Computed values

ordered Mg₀.₅Zn₁.₅Rh (P2₁/m, No. 11)
functional: PBEsol+DMFT
long-time d-shell moment in the paramagnet (maximum over sites): 0.042 Bohr magnetons
largest instantaneous d-shell magnetic moment: 0.996 Bohr magnetons
quasiparticle mass enhancement factor m*/m_b: 1.068

FeCoP4 (P2/m), neutral Fe vacancy, 24-atom cell
functional: PBEsol+DMFT
long-time d-shell moment in the paramagnet (maximum over sites): 0.193 Bohr magnetons
largest instantaneous d-shell magnetic moment: 1.571 Bohr magnetons

VTe2 (P-3m1), Ti substituting for V, 1 in 9
functional: PBEsol+DMFT
long-time d-shell moment in the paramagnet (maximum over sites): 1.274 Bohr magnetons
largest instantaneous d-shell magnetic moment: 2.214 Bohr magnetons

manganous bromide (P6₃mc, No. 186)
functional: PBEsol+DMFT
long-time d-shell moment in the paramagnet (maximum over sites): 4.869 Bohr magnetons
largest instantaneous d-shell magnetic moment: 4.882 Bohr magnetons

VIrGa, (101̄0) slab, thickness ≈ 12 Å, indices referred to the ordered cell, Si substituted for the outermost Ga
functional: PBEsol+DMFT
long-time d-shell moment in the paramagnet (maximum over sites): 1.646 Bohr magnetons
largest instantaneous d-shell magnetic moment: 2.429 Bohr magnetons

KRbCo4Se4 (Cmmm)
functional: PBEsol+DMFT
long-time d-shell moment in the paramagnet (maximum over sites): 0.652 Bohr magnetons
largest instantaneous d-shell magnetic moment: 1.583 Bohr magnetons
quasiparticle mass enhancement factor m*/m_b: 1.890

TiSnS4 (P-3m1), neutral Ti-on-Sn antisite, 36-atom cell
functional: PBEsol+DMFT
long-time d-shell moment in the paramagnet (maximum over sites): 0.048 Bohr magnetons
largest instantaneous d-shell magnetic moment: 1.391 Bohr magnetons

D019 Fe₃Ga, nickel dopant on a gallium site, substituted fraction x = 1/6
functional: PBEsol+DMFT
long-time d-shell moment in the paramagnet (maximum over sites): 1.421 Bohr magnetons
largest instantaneous d-shell magnetic moment: 2.159 Bohr magnetons

Fe₂Zr₃Si₄(010) surface (C2/m, No. 12), d_slab = 3.9 Å
functional: PBEsol+DMFT
long-time d-shell moment in the paramagnet (maximum over sites): 0.322 Bohr magnetons
largest instantaneous d-shell magnetic moment: 1.722 Bohr magnetons
quasiparticle mass enhancement factor m*/m_b: 1.239

Fe₅Al₄Si (P4/mmm, No. 123)
functional: PBEsol+DMFT
long-time d-shell moment in the paramagnet (maximum over sites): 0.561 Bohr magnetons
largest instantaneous d-shell magnetic moment: 1.712 Bohr magnetons

VPdNi₆ (P4/mmm, No. 123), neutral palladium vacancy, 32 atoms per supercell
functional: PBEsol+DMFT
long-time d-shell moment in the paramagnet (maximum over sites): 0.239 Bohr magnetons
largest instantaneous d-shell magnetic moment: 1.940 Bohr magnetons

nevskite (BiSe) (P-3m1), V substituting for Bi (site 1 of 3), 1 in 18
functional: PBEsol+DMFT
long-time d-shell moment in the paramagnet (maximum over sites): 3.075 Bohr magnetons
largest instantaneous d-shell magnetic moment: 3.229 Bohr magnetons

VMn₂Zn(110) surface (P4/mmm, No. 123), d_slab = 8.2 Å
functional: PBEsol+DMFT
long-time d-shell moment in the paramagnet (maximum over sites): 2.432 Bohr magnetons
largest instantaneous d-shell magnetic moment: 2.952 Bohr magnetons

Pd₄NiCu₃ (P4/mmm, No. 123)
functional: PBEsol+DMFT
long-time d-shell moment in the paramagnet (maximum over sites): 0.908 Bohr magnetons
largest instantaneous d-shell magnetic moment: 1.056 Bohr magnetons

Ti2W3C2N3 (P3m1), S substituting for C (next to 6 W), 1 in 8
functional: PBEsol+DMFT
long-time d-shell moment in the paramagnet (maximum over sites): 0.163 Bohr magnetons
largest instantaneous d-shell magnetic moment: 1.490 Bohr magnetons

Co₃IrAl₄ (Pmmm, No. 47)
functional: PBEsol+DMFT
long-time d-shell moment in the paramagnet (maximum over sites): 0.200 Bohr magnetons
largest instantaneous d-shell magnetic moment: 1.331 Bohr magnetons
quasiparticle mass enhancement factor m*/m_b: 1.409

MnRu₂Sn(110) surface (Fm3̄m, No. 225), d_slab = 6.5 Å
functional: PBEsol+DMFT
remark: not the ground state
long-time d-shell moment in the paramagnet (maximum over sites): 3.827 Bohr magnetons
largest instantaneous d-shell magnetic moment: 3.947 Bohr magnetons

ZrMnGa5 (P4/mmm), Ta substituting for Zr, 1 in 4
functional: PBEsol+DMFT
long-time d-shell moment in the paramagnet (maximum over sites): 1.064 Bohr magnetons
largest instantaneous d-shell magnetic moment: 2.175 Bohr magnetons

FeIr₂Pd(112̄0) surface (R3m, No. 160), d_slab = 5.4 Å
functional: PBEsol+DMFT
long-time d-shell moment in the paramagnet (maximum over sites): 2.547 Bohr magnetons
largest instantaneous d-shell magnetic moment: 2.793 Bohr magnetons

Cr₄AlTe₈(001) surface (F4̄3m, No. 216), d_slab = 11.1 Å
functional: PBEsol+DMFT
long-time d-shell moment in the paramagnet (maximum over sites): 3.469 Bohr magnetons
largest instantaneous d-shell magnetic moment: 3.681 Bohr magnetons

MgNiP (P4/nmm), (100) surface, 7.5 Å film
functional: PBEsol+DMFT
long-time d-shell moment in the paramagnet (maximum over sites): 0.114 Bohr magnetons
largest instantaneous d-shell magnetic moment: 0.962 Bohr magnetons
quasiparticle mass enhancement factor m*/m_b: 1.276

Cr3Si-type V₃Pt
functional: PBEsol+DMFT
long-time d-shell moment in the paramagnet (maximum over sites): 0.305 Bohr magnetons
largest instantaneous d-shell magnetic moment: 1.907 Bohr magnetons
quasiparticle mass enhancement factor m*/m_b: 1.330

V2Sn3S10 (C2/m)
functional: PBEsol+DMFT
long-time d-shell moment in the paramagnet (maximum over sites): 0.822 Bohr magnetons
largest instantaneous d-shell magnetic moment: 1.893 Bohr magnetons
quasiparticle mass enhancement factor m*/m_b: 1.652

Y₂FeIrGa₄ (Amm2, No. 38), neutral iron on the gallium site (next to 1 Fe, 1 Ga and 2 Ir), 32 atoms per supercell
functional: PBEsol+DMFT
remark: not the ground state
long-time d-shell moment in the paramagnet (maximum over sites): 2.237 Bohr magnetons
largest instantaneous d-shell magnetic moment: 2.592 Bohr magnetons